DFT results

splitting of chemisorbed SiFI3 into adsorbed SiFI2 and an iodine adatom on Si-terminated NiSi2(111) / harmonic transition-state theory on RPBE//rev-vdW-DF2 (remark: the saddle is mainly another motion than the bond's breaking; the reactant is unbound in this method, so this means little) / log10 of the forward rate coefficient in s⁻¹ at 200 °C 8.6 / log10 of the forward rate coefficient in s⁻¹ at 300 °C 9.3 / log10 of the forward rate coefficient in s⁻¹ at 400 °C 9.8
the reaction Ru(dmbd)(CO)3* → Ru(CO)3* + dmbd* on Ru(0001) precovered with 0.6 dmbd per nm², 1.59 nm² cell, dmbd: 2,3-dimethylbutadiene / harmonic transition-state theory on r²SCAN+rVV10//rev-vdW-DF2 (remark: the same calculation in rev-vdW-DF2 missed its lab check on clean surfaces' barriers; a ligand is bound by another atom than usual; DFT didn't follow the whole path; may be too fast, as any rise to the separated fragments isn't counted) / log10 of the forward rate coefficient in s⁻¹ at 200 °C -2.1 / log10 of the forward rate coefficient in s⁻¹ at 300 °C 0.6 / log10 of the forward rate coefficient in s⁻¹ at 400 °C 2.5
the reaction SiBr2I2* → SiBrI2* + Br* on Si-terminated Mo3Si(110) / harmonic transition-state theory on r²SCAN+rVV10//rev-vdW-DF2 (remark: the same calculation in rev-vdW-DF2 missed its lab check on barriers; no saddle, and the path may rise further) / log10 of the forward rate coefficient in s⁻¹ at 200 °C 10.0 / log10 of the forward rate coefficient in s⁻¹ at 300 °C 10.5 / log10 of the forward rate coefficient in s⁻¹ at 400 °C 10.8 / log10 kb (s⁻¹ per site, unit coverages) at 300 °C 6.2 / log10 of the reactive sticking coefficient at 300 °C 0.0
loss of one F atom from adsorbed BF2 to the Ir(211) surface, leaving BF* and F* / harmonic transition-state theory on RPBE//rev-vdW-DF2 / log10 of the forward rate coefficient in s⁻¹ at 200 °C 1.2 / log10 of the forward rate coefficient in s⁻¹ at 300 °C 3.1 / log10 of the forward rate coefficient in s⁻¹ at 400 °C 4.4 / log10 kb (s⁻¹ per site, unit coverages) at 300 °C 5.4
the reaction CH2C(C)CH2* → CH2C(C)CH* + H* on Al-terminated RuAl(100) precovered with 1.9 tmm per nm², 1.07 nm² cell, tmm: trimethylenemethane / harmonic transition-state theory on rev-vdW-DF2 (remark: this method missed its lab check on clean surfaces' barriers) / log10 of the forward rate coefficient in s⁻¹ at 200 °C -4.4 / log10 of the forward rate coefficient in s⁻¹ at 300 °C -1.3 / log10 of the forward rate coefficient in s⁻¹ at 400 °C 0.9 / log10 kb (s⁻¹ per site, unit coverages) at 300 °C 9.4
Mo(NH3)F3* decomposition to Mo(NH2)F3* + H* over Mo/N-terminated β-Mo2N(001) / harmonic transition-state theory on RPBE//rev-vdW-DF2 / log10 of the forward rate coefficient in s⁻¹ at 200 °C 3.8 / log10 of the forward rate coefficient in s⁻¹ at 300 °C 5.1 / log10 of the forward rate coefficient in s⁻¹ at 400 °C 6.1 / log10 kb (s⁻¹ per site, unit coverages) at 300 °C -1.2
decomposition of the AlCl adsorbate to Al and Cl adatoms on molybdenum (321) / harmonic transition-state theory on RPBE//rev-vdW-DF2 / log10 of the forward rate coefficient in s⁻¹ at 200 °C 11.6 / log10 of the forward rate coefficient in s⁻¹ at 300 °C 11.8 / log10 of the forward rate coefficient in s⁻¹ at 400 °C 11.9 / log10 kb (s⁻¹ per site, unit coverages) at 300 °C 7.3 / log10 of the reactive sticking coefficient at 300 °C 0.0
dissociation of adsorbed CH3C(CH)OH into adsorbed CH3C(CH)O and H on the Ni/Si-terminated NiSi(111) surface / harmonic transition-state theory on RPBE//rev-vdW-DF2 / log10 of the forward rate coefficient in s⁻¹ at 200 °C 6.6 / log10 of the forward rate coefficient in s⁻¹ at 300 °C 7.7 / log10 of the forward rate coefficient in s⁻¹ at 400 °C 8.4 / log10 kb (s⁻¹ per site, unit coverages) at 300 °C -5.0
the reaction Al(CH3CH(CH2)CH3)2(N(CH3)2)* → Al(CH3CH(CH2)CH3)2* + N(CH3)2* on Al-terminated Al3Ta(110) / harmonic transition-state theory on optB88-vdW//rev-vdW-DF2 (remark: the same calculation in rev-vdW-DF2 missed its lab check on barriers) / log10 of the forward rate coefficient in s⁻¹ at 200 °C 5.9 / log10 of the forward rate coefficient in s⁻¹ at 300 °C 7.3 / log10 of the forward rate coefficient in s⁻¹ at 400 °C 8.3 / log10 kb (s⁻¹ per site, unit coverages) at 300 °C 7.9 / log10 of the reactive sticking coefficient at 300 °C 0.0
reaction Hdmap* → dmap* + H* on Cu(111), Hdmap: 1-dimethylamino-2-propanol, dmap: 1-dimethylamino-2-propoxide / harmonic transition-state theory on optB88-vdW//rev-vdW-DF2 (remark: the same calculation in rev-vdW-DF2 missed its lab check on barriers) / log10 of the forward rate coefficient in s⁻¹ at 200 °C 3.2 / log10 of the forward rate coefficient in s⁻¹ at 300 °C 4.8 / log10 of the forward rate coefficient in s⁻¹ at 400 °C 5.9 / log10 kb (s⁻¹ per site, unit coverages) at 300 °C 2.9 / log10 of the reactive sticking coefficient at 300 °C -4.8
loss of one H atom from adsorbed SiHCl to the Co(0001) surface, leaving SiCl* and H* / harmonic transition-state theory on rev-vdW-DF2 (remark: this method missed its lab check on barriers; the path may rise further; only an estimate, as no saddle converged; further bonds break past the saddle) / log10 of the forward rate coefficient in s⁻¹ at 200 °C 9.3 / log10 of the forward rate coefficient in s⁻¹ at 300 °C 10.0 / log10 of the forward rate coefficient in s⁻¹ at 400 °C 10.4 / log10 kb (s⁻¹ per site, unit coverages) at 300 °C 4.7
Si3H8* decomposition to SiH3SiH2* and SiH3* over the Si-terminated (210) facet of TiSi (lattice parameters ordered b < c < a) / harmonic transition-state theory on rev-vdW-DF2 (remark: this method missed its lab check on barriers; an adsorbate has partly split; it probably has a faster way to split) / log10 of the forward rate coefficient in s⁻¹ at 200 °C 11.2 / log10 of the forward rate coefficient in s⁻¹ at 300 °C 11.5 / log10 of the forward rate coefficient in s⁻¹ at 400 °C 11.7